Calculations on CaF2-type NiSi$_{2}$ ([111] axis strained uniaxially by -1%) with DFT (PBE) yield a lattice constant a of 5.436 Å, a density of 4.751 g/cm^3, an average nearest-neighbor distance of 2.343 Å, a shortest center-to-vertex distance in the Si coordination polyhedron of 2.343 Å, a maximum first-shell bond length around silicon of 2.357 Å and an average lateral strain of 0.295 %. Measurements on unstrained NiSi2 (C1 (CaF2 type), Fm-3m) find a = 5.41 Å and a density of 4.84 g/cm³.